Computed values

compound & symmetry & system & theory & remark & result \\
\hline
Mn & #63 & neutral vacancy (11-fold site), 24-atom cell, from the pure elements & DFT (PBEsol) & - & formation enthalpy 2.39 eV \\
CsLaCdTe$_3$ & #63 & neutral lanthanum-site vacancy, 36-atom cell & HSE06 hybrid DFT & - & computed ε(lowest unoccupied) − ε(highest occupied) 0.203 eV; net spin magnetisation per cell 1 μ_B; largest on-site spin moment 0.140 μ_B \\
Ca$_6$IrAg$_5$ & #12 & silver-site palladium (next to 8 Ca), 1 in 15 & r²SCAN+SOC & - & density of states within about 0.4 eV of the Fermi energy 0.526 states/eV per atom \\
Li$_2$RaGeTeSe$_3$ & #8 & - & PBE0-1/3 & doubtful: it includes the strain energy of another functional's geometry & mixing energy relative to Li$_2$RaGeSe$_4$ and Li$_2$RaGeTe$_4$ in the I$\bar{4}$2m structure 10.70 meV atom⁻¹ \\
Mg$_3$CdZn$_2$Se$_6$ & #8 & selenium-site chlorine (site 2 of 6), 1 in 18 & BEEF-vdW & - & computed widest DOS gap near the Fermi level E$_F$ 1.344 eV; computed ε(lowest unoccupied) − ε(highest occupied) 0.000 eV \\
PtNiAl$_3$ & #156 & platinum-site iron, 1 in 6 & r2SCAN meta-GGA & - & density of states within about 0.4 eV of the Fermi energy 0.296 states/eV per atom \\
Sc3RhGaAl2Sn2 & - & (010) film, about 12 Å thick ({10-10} on the underlying hexagonal axes), with Mg for the outermost Sc & BEEF-vdW & - & computed VBM–CBM gap 0.00 eV \\
Sn$_2$Si$_5$C & #6 & neutral silicon-on-carbon antisite, 32-atom cell, from the pure elements & PET-OMat-S (machine-learned potential) & - & formation enthalpy -2.63 eV \\